DFT results

Ga8SbAs7 [F-43m]
functional: r²SCAN
centroid of the occupied Sb 5p PDOS (E_VBM = 0): -2.72 eV
As 4s electron count per atom (filled states): 1.4
centroid of the occupied As 4s PDOS (E_VBM = 0): -11.14 eV
As 4p electron count per atom (filled states): 3.6
centroid of the occupied As 4p PDOS (E_VBM = 0): -3.19 eV

C2H6Br2SSe [P2_1/c]
functional: r2SCAN+rVV10
centroid of the occupied Br 4p PDOS (E_VBM = 0): -1.48 eV

Ba2SnBi2 [Cmc2_1]
functional: r2SCAN+rVV10
centroid of the occupied Bi 6s PDOS (E_VBM = 0): -10.67 eV
Bi 6p electron count per atom (filled states): 4.3
centroid of the occupied Bi 6p PDOS (E_VBM = 0): -1.89 eV

TlPdBr3 [C2/c]
functional: r2SCAN+rVV10
centroid of the occupied Br 4p PDOS (E_VBM = 0): -2.60 eV

Rb4ScPa3Te8 [R-3m]
functional: r2SCAN+rVV10
centroid of the occupied Pa 5f PDOS (E_VBM = 0): -0.75 eV
Te 5s electron count per atom (filled states): 1.7
centroid of the occupied Te 5s PDOS (E_VBM = 0): -11.54 eV
Te 5p electron count per atom (filled states): 4.6
centroid of the occupied Te 5p PDOS (E_VBM = 0): -3.22 eV

Li4MnSn2Se7 [Cc]
functional: r2SCAN+rVV10
centroid of the occupied Se 4p PDOS (E_VBM = 0): -1.84 eV

KLi2UCl6 [C2/c]
functional: r2SCAN+U
centroid of the occupied Cl 3p PDOS (E_VBM = 0): -4.02 eV

K2Na3InCl6 [C2/m]
functional: r2SCAN+rVV10
centroid of the occupied Cl 3p PDOS (E_VBM = 0): -2.47 eV